DFT results

Within r2SCAN+rVV10, BPH4 in Amm2, no. 38 is found to have a D_calc of 1.27 g/cm3, a ΔE vs. competing phases of 7 meV/atom and an atomisation energy per atom of 3.36 eV per atom. K3NaGa4O8 in P2_1, no. 4 was studied in r²SCAN, where its D_calc equals 3.84 g/cm3, its ΔE vs. competing phases equals 16 meV/atom and its atomisation energy per atom equals 4.36 eV per atom. Within r2SCAN+rVV10, HgGa2Te4 in P212121 is found to have a D_calc of 6.32 g/cm3, a ΔE vs. competing phases of 15 meV/atom and an atomisation energy per atom of 2.74 eV per atom. In experiments on HgGa2Te4 (tetragonal defect chalcopyrite type, I-4), the density is 6.42 g/cm³ (directly measured density). Within r²SCAN, TlAsS2 in P-1, no. 2 is found to have a D_calc of 5.16 g/cm3 and an atomisation energy per atom of 3.02 eV per atom. When TlAsS2 (phase not stated) is measured, the density is 5.53 g/cm³.